Crystal	Case	Functional	Remark	Result
the aqueous oxidation of the Si-Si bond of SiHF2-SiH3 (a cluster model of silicon) by HO2⁻	3 further explicit waters, etchant at 1 mol/L, multistep oxidation	PBE0-D3(BJ)/SMD//B3LYP-D4	this method missed its lab check	ΔG(separated reactants → reactant complex) at 25 °C 23.4 kJ mol⁻¹; G_rel of the 1st intermediate (adduct, T = 25 °C, referenced to separated reactants) 8.6 kJ mol⁻¹; Gibbs energy of the second transition state relative to the separated reactants (Si-O forms and Si-O breaks, 25 °C) 26.9 kJ/mol; Gibbs energy of the second intermediate relative to the separated reactants (with the bond whole, 25 °C) 9.6 kJ/mol; relative free energy ΔG of the adduct INT3 at 25 °C with the separated reactants as reference -46.1 kJ mol⁻¹; Gibbs energy of the fourth transition state relative to the separated reactants (Si-O forms, Si-Si breaks and O-O breaks, 25 °C) -18.9 kJ/mol
Ge-S bond breaking by HCl(aq) in GeS2 modeled as a GeH2(OH)-SGeH3 cluster	adduct-free direct pathway, 1 M etchant as a preformed complex, 3 added explicit waters	PBE0-D3(BJ)/SMD//B3LYP-D4	this method missed its lab check	ΔG(separated reactants → reactant complex) at 25 °C 9.7 kJ mol⁻¹; relative free energy of the TS (Ge-Cl formation, Ge-S cleavage and H transfer, separated reactants = 0, 25 °C) 56.4 kJ mol⁻¹; ΔG(separated reactants → product complex) at 25 °C 28.5 kJ mol⁻¹
Ge–O bond cleavage in GeH(GeH3)2–OH (germanium cluster model) by HCl in aqueous solution	3 extra explicit H2O, [preassociated etchant] = 1 M, associative mechanism	ωB97M-V/SMD//B3LYP-D4	this method missed its lab check	ΔG(separated reactants → reactant complex) at 25 °C 5.1 kJ mol⁻¹; G(TS1) − ΣG(isolated reactants) at 25 °C (Ge–Cl bond formation and 2 H transfers) 19.6 kJ mol⁻¹; relative Gibbs energy of the intermediate adduct (25 °C, separated reactants taken as zero) -12.0 kJ mol⁻¹; ΔG(separated reactants → product complex) at 25 °C -11.8 kJ mol⁻¹
Ge–H bond cleavage in GeH3-H by HF in aqueous solution	3 additional explicit water molecules, 1 M etchant, direct pathway without adduct formation	ωB97M-V/SMD//B3LYP-D4	this method missed its lab check	ΔG(separated reactants → reactant complex) at 25 °C 25.1 kJ mol⁻¹; free energy change at 25 °C from the separate reactants to the transition state for Ge-F bond making, Ge-H bond breaking and 4 H transfers 142.5 kJ mol⁻¹; ΔG(separated reactants → product complex) at 25 °C 14.4 kJ mol⁻¹